First-principles data

| Crystal | Functional | Remark | Hopping rate per path in the second easiest direction at 25 °C [s⁻¹] | Hopping rate per path in the second easiest direction at 100 °C [s⁻¹] | Hopping rate per path in the second easiest direction at 250 °C [s⁻¹] | Hopping rate per path in the second easiest direction at 400 °C [s⁻¹] |
|---|---|---|---|---|---|---|
| a single Zn adatom on W(211) | transition-state theory on PBEsol | the same calculation in r2SCAN+rVV10 missed its lab check on barriers | 0.00012 | 0.25 | 1600 | 200000 |